Computed values

dimerized Si(100) slab (2×1 reconstruction, one terminal H per dimer atom), band of the skeletal bend at N bonded to two C and Hf (mixed with the skeletal bend at Hf bonded to five C, two N and Si; motion of the slab's own bonds; 2 modes per cell) at the reacting site after the step Si-H* + HfCp(NMe2)3 → Si-Hf(C5H5)(NMe2)2* + HNMe2, 1.2 nm² cell / rev-vdW-DF2 (remark: the product may have lower forms; less sure, as it couples to atoms that were held) / harmonic vibrational frequency (intensity-weighted average) 323 cm^-1
alpha-cristobalite SiO₂ (101) surface carrying 4.9 × 10¹⁴ single silanols/cm², band of the Si-O stretch of OH bonded to Si (mixed with the bend of OH bonded to Si; one mode per cell) at the reacting site after the step O-HfCl3* + H2O → O-HfCl2(OH)* + HCl (earlier: HfCl4 binds at O-H and loses Cl as HCl), 1.6 nm² cell / rev-vdW-DF2 (remark: such values missed their lab check in r2SCAN+rVV10; the product may have lower forms) / harmonic wavenumber 905 cm^-1
(0001)-oriented β-Si₃N₄ with 6.0 NH₂ and 6.0 NH surface species per nm², band of the Si-N stretch of NH2 bonded to Si (mixed with the motion of the slab's own bonds; skeletal bend at Si bonded to four N; 9 modes per cell), 1.5 nm² cell / rev-vdW-DF2 (remark: such values missed their lab check in r2SCAN+rVV10) / harmonic vibrational frequency (intensity-weighted average) 804 cm^-1
monoclinic HfO2 in P21/c, C on O's site next to S on O's site, charge +4, at a 3-fold site of O, C1 symmetry, local vibrational mode: the 3rd highest of 3 / r2SCAN (remark: its lab check passed, but had no case like this; may lie within the host's longitudinal optical band) / harmonic wavenumber 852 cm^-1 / harmonic LVM frequency (defect carbon as ¹³C instead of ¹²C) 848 cm^-1
hydroxyl-covered (0001) face of alpha-Al₂O₃ with 15.3 bridged OH groups/nm², band of the antisymmetric Hf-Cl stretch of Cl bonded to Hf (one mode per cell) at the reacting site after the step O-H* + HfCl4 → O-HfCl3* + HCl, 1.4 nm² cell / PBEsol (remark: such values missed their lab check in r2SCAN+rVV10; the product may have lower forms; less sure, as it couples to atoms that were held) / harmonic wavenumber 303 cm^-1
4H-SiC in P63mc, C on Si's site next to Si on C's site, 4H polytype, charge 0, Cs symmetry, local vibrational mode: the highest of 4 / RPBE at r2SCAN's lattice (remark: may lie within the host's longitudinal optical band) / harmonic wavenumber 959 cm^-1
W(110), with half a layer of O in threefold hollows (2×1), band of the antisymmetric W-O stretch of O bonded to three W (the lower in wavenumber of 2 such; 8 modes per cell), 1.1 nm² cell / rev-vdW-DF2 (remark: such values missed their lab check in r2SCAN+rVV10) / harmonic vibrational frequency (intensity-weighted average) 380 cm^-1